1. magnesium diffusion along the CSL heterointerface of Rh(111) and Al-terminated α-phase Al2O3(0001), matched at 3:1 surface cells, rotated by 30°, Al2O3 strained by -2.2% and -2.2%: r²SCAN (remark: this method missed its lab check; an idealized interface; the cell's two interfaces act on each other across the thin layer) activation energy for migration of the Mg–vacancy pair on Rh sites along [-101] 1.70 eV, activation energy for migration of the Mg–vacancy pair on Rh sites along [1-21] 1.70 eV, migration energy of the Mg interstitial or interstitialcy along [-101] 1.38 eV, migration energy of the Mg interstitial or interstitialcy along [1-21] 1.38 eV